LAK on r2SCAN geometries gives an O atom (bonded to 2 In and 1 Ga at 1.83 to 2.23 Å) in amorphous InGaZnO$_{4}$ generated with a cooling rate of 270 K/ps (pristine, quenched model 7) (remark: such values missed their lab check; a learned potential made the glass) a C_Q(¹⁷O) of 4.52 MHz.